Computed values

Q: What does r²SCAN give for tetragonal Sc-Co-Ga compound Sc₂CoGa₈ [P4/mmm, No. 123]?
A: The net magnetic moment is 0.0 μB/atom.

Task: estimate the r2SCAN+rVV10 result for tetragonal CdMnGa₄Se₈ (cadmium manganese gallium selenide) [P-4, No. 81].
Answer: net magnetic moment 0.0 μB/atom